Computed values

- hexagonal silicon carbide (SiC) (P6_3mc, no. 186), Si interstitial at the Si-core 30° basal Shockley partial dislocation, 4H polytype, Burgers vector 1/3⟨1-100⟩, line along ⟨11-20⟩, glide plane (0001), core structure: glide set, with its core atoms paired along the line, one defect per 12.3 Å of line: r2SCAN (remark: this method missed its lab check in Si) binding energy to the dislocation (positive if they attract, Fermi level 0.44 eV above the valence band) 1.77 eV, binding energy to the dislocation (positive if they attract, Fermi level 2.44 eV above the valence band) 3.17 eV
- SiHBr3 on tetragonal WSi2(112) with Si termination: rev-vdW-DF2 longest Br-Si bond length within the adsorbate 2.23 Å, Si-H bond length within the adsorbate 1.48 Å
- gas-phase reaction Hf(NHMe)(NMe2)3 → HfH(NMe2)3 + HN=CH2: ωB97M(2)//PBE0-D3(BJ) (remark: not checked against measurements) reaction enthalpy at 298 K 197.6 kJ/mol
- monoclinic ZrO2 of space group P21/c doped with Y (12.5% of cation sites) and Si (6.25% of cation sites), compensated by vacancies on 3.12% of O sites, σ = 0, single SQS configuration, Zr26Y4Si2O62: LDA (remark: not checked against measurements; the monoclinic phase is strongly distorted) energy relative to the polar Pca21 phase 4.1 meV per formula unit
- the reaction Al(N(CH3)2)(CH3)* → Al(N(CH3)2)* + CH3* on Al/Sc-terminated Al3Sc(111): harmonic transition-state theory on r2SCAN+rVV10//rev-vdW-DF2 (remark: the same calculation in rev-vdW-DF2 missed its lab check on barriers) log10 of the forward rate constant in s⁻¹ (200 °C) -0.8, log10 of the forward rate constant in s⁻¹ (300 °C) 1.6, log10 of the forward rate constant in s⁻¹ (400 °C) 3.3, log10 of the backward rate constant in s⁻¹ (300 °C, per site at unit coverages) 5.7
- clean (100)-oriented TiN surface, reaction Ru(PhEt)(Et-chd) → Ru(PhEt)* + Et-chd* (Ru(PhEt)(Et-chd) = (1-ethyl-1,4-cyclohexadiene)(ethylbenzene)ruthenium) at a full inhibitor layer of pyridine (bound by pyridine → C5H4N* + ½ H2; 4.5 per nm²), 1.78 nm² periodic slab model: rev-vdW-DF2//r2SCAN+rVV10 (remark: not checked against measurements; a structure isn't fully relaxed; a surface atom is drawn up, over an unknown barrier; from a constrained structure, not a true saddle) transition-state energy (relative to the separated reactants) 6.62 eV, shift of the transition-state energy by the inhibitor (inhibited less uninhibited surface, each at its best site) 6.23 eV
- tetragonal In2Pd8Se (P4/mmm, no. 123), r2SCAN lattice parameters and atomic positions: HSE06 ballistic conductance per area (across the (001) plane) 0.195 ×10¹⁵ S/m², ballistic conductance per area (across the (100) plane) 0.307 ×10¹⁵ S/m², ballistic conductance per area (across the (110) plane) 0.304 ×10¹⁵ S/m², ballistic conductance per area (across the (101) plane) 0.302 ×10¹⁵ S/m², ballistic conductance per area (across the (111) plane) 0.304 ×10¹⁵ S/m²
- (411) twin boundary in θ-CuAl2: r2SCAN (remark: not checked against measurements) work of separation 2.27 J/m²
- zinc-blende InP (F-43m), Si on In's site next to a vacancy of In, in the lowest form on its migration path: r2SCAN (remark: this method missed its lab check) relaxation volume (charge -2, Fermi level at the valence band top) -37.4 Å³, relaxation volume (charge -2, Fermi level at the conduction band bottom) -64.8 Å³
- gaseous bis(N,N'-diisopropylacetamidinato)magnesium (Mg(iPr-amd)2), N atom (bonded to 2 C and Mg; one of 4 alike), in the isolated-molecule limit: r2SCAN on r2SCAN+rVV10 geometries Bader charge of N (ground state) -1.46 e, Bader charge of N (with the core hole, counting its charge) -1.27 e
- a shorted capacitor of polar (Pca21) Hf0.5Zr0.5O2 (111) between Ru(0001) electrodes, 6 cation planes thick, ordered alloy, hcp Ru strained to fit the film, abrupt single-domain model, polarization counted from cubic fluorite, with Nb in place of all the outermost cations and 1/2 O added for each outermost cation at its top interface, at the bottom electrode: RPBE on r2SCAN+rVV10 geometries (remark: the same calculation in r2SCAN+rVV10 missed its lab check; includes any change in the interface's bonding) change in the electron barrier on polarization switching (pointing away from the electrode minus toward it) -0.11 eV
- gas-phase dissociative electron attachment e⁻ + HfCp2(OH) → HfCp(OH)⁻ + Cp: r2SCAN-D4//ωB97X-D3(BJ) (remark: not checked against measurements) thermochemical threshold energy at 0 K 4.06 eV
- the reaction RuO* → Ru* + O* on Ru(10-11): RPBE//rev-vdW-DF2 activation barrier from the adsorbed reactant 0.25 eV
- a 3-atom Mn cluster on α-cristobalite SiO2(101) with 4.9 single silanols per nm², unreacted with the surface: r2SCAN+rVV10 (remark: this method missed its lab check; rests on an intact structure that is metastable against reacting with the surface) energy of the heaped or upright form less the flat-lying form 0.18 eV
- H2O adsorbed on the N-terminated (10-11) surface of ε-TaN: rev-vdW-DF2 zero-point energy change on adsorption 0.09 eV, net Bader charge on the adsorbate 0.00 e, work function change on adsorption (one adsorbate per 1.12 nm²) -0.42 eV, highest harmonic wavenumber of the adsorbate 3629 cm-1
- short-circuited metal-ferroelectric-metal capacitor of P4mm PbTiO3(001) with SrO-terminated SrRuO3(001) as the metal, abrupt interfaces, cubic-phase perovskite SrRuO3 strained to match a single-domain, TiO2-terminated film of 17 cation planes: TASK on r2SCAN+rVV10 geometries (remark: the same calculation in r2SCAN+rVV10 missed its lab check; sensitive to spin; carriers spilled into the film in r2SCAN+rVV10, so barriers and fields reflect a pinned band edge, not the interface; includes any change in the interface's bonding) change in the electron barrier on polarization switching (pointing away from the electrode minus toward it) 1.62 eV
- gas-phase dissociative ionization e⁻ + Si(allyl)(OMe)3 → Si(OMe)3 + allyl⁺ + 2 e⁻: PBE0-D3(BJ)//ωB97X-D3(BJ) (remark: not checked against measurements) thermochemical threshold energy at 0 K 11.44 eV
- monoclinic IGZO (InGaZnO4) (P2/m, no. 10), H_i–Zn_Ga pair, Ga and Zn ordered in rows, charge +1, spin 1/2, about C1 symmetry, nucleus: O with 2 Ga at 1.90 to 2.14 Å and 2 Zn at 1.98 to 2.02 Å, 2.62 Å from the atom with the most spin: DD-PBE0 on HSE06 geometries isotropic ¹⁷O hyperfine coupling a -12.3 MHz, axial ¹⁷O hyperfine coupling b (A∥ = a + 2b) -13.2 MHz, quadrupole coupling eQVzz/h of ¹⁷O -2.53 MHz, net spin on the atom (in its Voronoi cell) 0.074 electrons
- Zn and Ti co-doped wurtzite AlN (8.33% and 8.33% of cation sites, respectively), zero external stress, random alloy modelled by one Al40Zn4Ti4N48 SQS, no domain walls: r2SCAN+rVV10 (remark: not checked against measurements) elastic constant C11 373 GPa, elastic constant C12 145 GPa, elastic constant C13 116 GPa, elastic constant C33 331 GPa, elastic constant C44 110 GPa
- a free-standing (100) film of 6 cation layers cut from monoclinic (P21/c) ZrO2, with 1 × (O replaced by NH) on each face per 28 Å² cell: HSE06 on r2SCAN+rVV10 geometries (remark: not checked against measurements; sensitive to the arrangement of H; the k-mesh can miss a band edge) electron affinity (from the bulk band edge, mean of both faces) 1.79 eV
- Al3Zr (Pm-3m), Zr vacancy: r2SCAN + dilute-defect thermodynamics (remark: not checked against measurements) effective formation energy at low temperature (stoichiometric crystal) 0.60 eV
- single Hf atom on freestanding pristine monolayer 1T-TiS2, at the energy maximum along the penetration reaction coordinate: r2SCAN+rVV10 distance from the sheet's mid-plane 0.70 Å, Bader charge of Hf 1.97 e, shortest Hf-S distance 2.39 Å, shortest Hf-Ti distance 2.61 Å, deformation energy of the sheet 5.79 eV
- F absorbed interstitially just under the Si-terminated (111) surface of TiSi2 (C54), axes a < b < c, 1.5 F atoms/nm², most stable site 2.15 to 4.3 Å deep: r2SCAN+rVV10 on rescaled rev-vdW-DF2 geometries (remark: the same calculation in rev-vdW-DF2 missed its lab check on pure metals; the clean surface is partly reconstructed; a host atom moved far off its site) absorption energy (F taken from gaseous HF minus ½ H2, negative if exothermic) 1.77 eV, energy relative to F on the surface 3.02 eV
- cubic germanium (Ge) (Fd-3m, no. 227), stretched along [100] with all other stress components relaxed to a constant 2 GPa hydrostatic tension, stress and strain in excess of their hydrostatic values: r2SCAN transverse strain (perpendicular to the load and to [010], at 15% tensile strain) -2.1 %, transverse strain (perpendicular to the load and to [010], at 17.5% tensile strain) -2.3 %, transverse strain (perpendicular to the load and to [010], at 20% tensile strain) -2.5 %, transverse strain (perpendicular to the load and to [010], at 22.5% tensile strain) -2.8 %, transverse strain (perpendicular to the load and to [010], at 25% tensile strain) -2.9 %, transverse strain (perpendicular to the load and to [010], at 27.5% tensile strain) -3.3 %
- Σ67 (972)[-111] symmetric tilt grain boundary in fcc Rh: r2SCAN + Landauer transport (remark: this method missed its lab check; may not be converged) specific resistance 0.357 fΩ m², mean electron reflection probability 45.2 %, Landauer conductance per area 1.267 ×10¹⁵ S/m²
- beta-Ga2O3 (C2/m), Fe on Ga's site, charge 0, spin 5/2, on the Ga site with 6 O at a mean 2.00 Å, about Cs symmetry, nucleus: Ga with 6 O at 1.94 to 2.07 Å, 3.05 Å from the atom with the most spin, mean of 2 alike: r2SCAN on HSE06 geometries quadrupole coupling eQVzz/h of ⁶⁹Ga 8.87 MHz, net spin on the atom (in its Voronoi cell) 0.003 electrons
- gas-phase dissociation SiMeBr → SiBr + CH3: CCSD(T)//ωB97X-D3(BJ) (remark: not checked against measurements) bond dissociation energy at 0 K 3.07 eV
- H-covered 4H-SiC(11-20), neutral B atom on Si's site, 1.07 nm² cell: rev-vdW-DF2//r2SCAN+rVV10 (remark: r2SCAN+rVV10 missed its lab check; includes a rearrangement of the surface; may include the trapping of the dopant's carrier) segregation energy from the fifth atomic layer to the second atomic layer (negative if favourable) 0.04 eV
- Σ25 (534)[11-2] symmetric tilt grain boundary in CsCl-type RuAl: PBEsol + Landauer transport (remark: the same calculation in r2SCAN missed its lab check on pure metals' clean boundaries; its magnetic state is unsure) specific resistance of one spin channel alone (spin up) 2.17 fΩ m², specific resistance of one spin channel alone (spin down) 2.17 fΩ m²
- gaseous CuF(NH2)⁺, triplet, cation of: amidofluorocopper: ωB97X-D3(BJ) (remark: a ground state's spin is unsure) Hirshfeld charge on the Cu atom 0.97 e, Hirshfeld charge on the F atom -0.31 e, Hirshfeld charge on the amido ligand 0.33 e, Hirshfeld spin population on the Cu atom 0.86, Hirshfeld spin population on the F atom 0.18, Hirshfeld spin population on the amido ligand 0.95
- Si40O40N18C10H14 model of amorphous SiOCN with 11 at.% hydrogen, reaction Si-N + HCl → Si-Cl + H-N of one molecule with one Si-N bond, one reaction site chosen for its low-lying saddle point, scissile bond 1.69 Å, target Si with a first shell of 2 O and 2 N, leaving N with 1 H and 2 Si at 117° and 135° to the scissile bond: PBE0-D3(BJ) on r2SCAN+rVV10 geometries (remark: not checked against measurements; the glass is a bond-switching model) energy of the molecule beside the bond before it reacts (relative to the free gas and the empty glass) -0.57 eV
- ZB AlN containing 12.5% zinc and 12.5% hafnium (cation basis), σ = 0, single SQS configuration, Al36Zn6Hf6N48: r2SCAN+rVV10 mean Bader charge of Al 2.49 e, mean Bader charge of Hf 2.29 e, mean Bader charge of Zn 1.06 e, mean Bader charge of N -2.29 e